DFT results

Task: estimate the MACE-MPA-0 (machine-learned potential) result for TeSe3O8 (C2).
Answer: volume 15.8 Å³/atom